Compound & Case & Theory & Remark & Result \\
\hline
one H atom on free-standing monolayer h-BN with a four-atom hole (one N and its three neighbours) whose 6 rim atoms are replaced by O & where it lands & r²SCAN+rVV10 & - & M_tot (spin) 1 Bohr magnetons \\
the gas-phase dissociation SiF2(OSiH3) → SiF2 + SiH3O & - & r²SCAN-D4//ωB97X-D3(BJ) & not checked against measurements & BDE at 0 K 3.77 eV \\